DFT results

| Crystal | Space group | Case | Method | Result | measured |
|---|---|---|---|---|---|
| Li3Au4 | R-3 | - | r²SCAN | mass density 12.46 g cm⁻³; signed distance to the hull of all other phases (positive above) 12 meV/atom; atomisation energy per atom 3.11 eV per atom; total density of states (TDOS) at E_F 0.20 per eV per atom | - |
| LuAuO2 | No. 166 | - | r²SCAN | mass density 10.64 g cm⁻³; signed distance to the hull of all other phases (positive above) 56 meV/atom; atomisation energy per atom 5.73 eV per atom | - |
| trigonal Te | No. 152 | - | r²SCAN+rVV10 | mass density 6.19 g cm⁻³; signed distance to the hull of all other phases (positive above) -2 meV/atom; atomisation energy per atom 2.51 eV per atom | density = 6.25 g/cm³ (hexagonal chains, 298 K), cohesive energy = 199 kJ/mol (standard atomisation enthalpy) |
| RbNbO3 | R3m | - | GGA-PBEsol | mass density 5.60 g cm⁻³; signed distance to the hull of all other phases (positive above) 22 meV/atom | - |
| RbBa2Sr2Ca2H5S4 | No. 139 | - | r²SCAN | mass density 3.34 g cm⁻³; atomisation energy per atom 3.73 eV per atom | - |
| Ba2LuH3O2 | Cccm | - | r²SCAN | mass density 6.07 g cm⁻³; atomisation energy per atom 4.54 eV per atom | - |
| NaSrBO3 | No. 14 | - | r²SCAN | mass density 3.86 g cm⁻³; signed distance to the hull of all other phases (positive above) -32 meV/atom; atomisation energy per atom 5.69 eV per atom | density = 3.824 g/cm³ (X-ray density, powder X-ray diffraction) |
| AlGeAsO6 | No. 150 | - | r²SCAN+rVV10 | mass density 5.71 g cm⁻³; atomisation energy per atom 5.13 eV per atom | - |
| AgTa3V2O13 | No. 1 | - | r²SCAN+rVV10 | mass density 5.79 g cm⁻³; signed distance to the hull of all other phases (positive above) 15 meV/atom; atomisation energy per atom 6.63 eV per atom | - |
| Cu(N2)(AsF6) | No. 33 | - | r²SCAN+rVV10 | mass density 3.39 g cm⁻³; signed distance to the hull of all other phases (positive above) 36 meV/atom; atomisation energy per atom 3.89 eV per atom | - |
| CoAlO3 | No. 148 | - | r²SCAN+U | mass density 5.21 g cm⁻³; signed distance to the hull of all other phases (positive above) 48 meV/atom | - |
| Zr2WC3 | No. 194 | - | r²SCAN | mass density 9.34 g cm⁻³; signed distance to the hull of all other phases (positive above) 20 meV/atom; atomisation energy per atom 7.74 eV per atom; total density of states (TDOS) at E_F 0.02 per eV per atom | - |
| TlGeS | No. 164 | - | vdW-DF3-opt2 | mass density 6.05 g cm⁻³; signed distance to the hull of all other phases (positive above) 79 meV/atom | - |
| MgInF5 | No. 15 | - | r²SCAN | mass density 4.25 g cm⁻³; signed distance to the hull of all other phases (positive above) 21 meV/atom; atomisation energy per atom 4.44 eV per atom | - |
| NaLaTa2O7 | Cmc21 | - | r²SCAN | mass density 7.45 g cm⁻³; signed distance to the hull of all other phases (positive above) 10 meV/atom; atomisation energy per atom 6.94 eV per atom | - |
| Ag2ZnSnS4 | Pc | - | r²SCAN+rVV10 | mass density 4.84 g cm⁻³; signed distance to the hull of all other phases (positive above) 10 meV/atom; atomisation energy per atom 3.46 eV per atom | Ag2ZnSnS4 (pirquitasite, I-4): density = 4.822 g/cm³ (X-ray density, natural mineral) |
| ordered Mg0.2Hg0.8S | No. 119 | - | r²SCAN+rVV10 | mass density 6.57 g cm⁻³; signed distance to the hull of all other phases (positive above) 50 meV/atom; atomisation energy per atom 2.50 eV per atom | - |
| full-Heusler Co2HfSi | - | - | r²SCAN | mass density 10.39 g cm⁻³; signed distance to the hull of all other phases (positive above) 70 meV/atom; atomisation energy per atom 5.69 eV per atom; total density of states (TDOS) at E_F 0.17 per eV per atom | - |
| MgSc5N6 | No. 12 | - | r²SCAN | mass density 4.09 g cm⁻³; signed distance to the hull of all other phases (positive above) 83 meV/atom; atomisation energy per atom 6.08 eV per atom; total density of states (TDOS) at E_F 0.26 per eV per atom | - |
| Sr3Zr2O5S2 | No. 36 | - | r²SCAN | mass density 4.77 g cm⁻³; signed distance to the hull of all other phases (positive above) 53 meV/atom; atomisation energy per atom 6.28 eV per atom | - |
| Cu5Sc3In2O10 | P-1 | - | r²SCAN | mass density 5.32 g cm⁻³; signed distance to the hull of all other phases (positive above) 36 meV/atom; atomisation energy per atom 5.29 eV per atom | - |
| HfPbB | No. 164 | - | revTPSS | mass density 12.47 g cm⁻³; total density of states (TDOS) at E_F 0.47 per eV per atom | - |
| Cu2TiSi4O12 | C2/m | - | r²SCAN+U+rVV10 | mass density 3.53 g cm⁻³; signed distance to the hull of all other phases (positive above) 58 meV/atom | - |
| PbGeS4 | P21/c | - | r²SCAN | mass density 3.98 g cm⁻³; signed distance to the hull of all other phases (positive above) 94 meV/atom; atomisation energy per atom 3.45 eV per atom | - |
| Ni8IrAl8Si2 | R3m | - | r²SCAN | mass density 6.65 g cm⁻³; signed distance to the hull of all other phases (positive above) 35 meV/atom; atomisation energy per atom 4.98 eV per atom; total density of states (TDOS) at E_F 0.30 per eV per atom | - |
| As2P2S7 | No. 14 | - | r²SCAN+rVV10 | mass density 2.66 g cm⁻³; signed distance to the hull of all other phases (positive above) -7 meV/atom; atomisation energy per atom 3.39 eV per atom | As2P2S7 (phase not stated): density = 2.61 g/cm³ |
| NiAl2GeO6 | No. 146 | - | r²SCAN+U | mass density 5.18 g cm⁻³ | - |
| GeSe | No. 62 | - | LDA | mass density 5.65 g cm⁻³; signed distance to the hull of all other phases (positive above) 7 meV/atom; total density of states (TDOS) at E_F 0.01 per eV per atom | GeSe (orthorhombic, Pnma): density = 5.6 g/cm³ (298 K) |
| kotoite (Mg3(BO3)2) | - | - | r²SCAN | mass density 3.10 g cm⁻³; signed distance to the hull of all other phases (positive above) -11 meV/atom; atomisation energy per atom 6.03 eV per atom | density = 3.1 g/cm³ (kotoite) |
| La3NiGeS7 | No. 1 | - | r²SCAN | mass density 4.67 g cm⁻³; signed distance to the hull of all other phases (positive above) 15 meV/atom; atomisation energy per atom 5.18 eV per atom | - |
| MnAl2 | No. 15 | non-spin-polarized | r²SCAN | mass density 4.64 g cm⁻³; atomisation energy per atom 3.51 eV per atom; total density of states (TDOS) at E_F 1.317 per eV per atom | - |
| Nb17Se3S4 | P4mm | - | r²SCAN+rVV10 | mass density 7.50 g cm⁻³; signed distance to the hull of all other phases (positive above) 101 meV/atom; atomisation energy per atom 6.21 eV per atom; total density of states (TDOS) at E_F 0.61 per eV per atom | - |